Calculations on a neutral Fe vacancy in V2Fe3Ge (P63/mmc) (36-atom cell, from the pure elements) with PET-OMat-S (machine-learned potential) yield a formation enthalpy of 1.3 eV.